According to r2SCAN, Mg5Pd2Ag [#55] has an avg. Bader charge (Mg) of 1.50 e, an avg. Bader charge (Pd) of -2.63 e and an avg. Bader charge (Ag) of -2.24 e.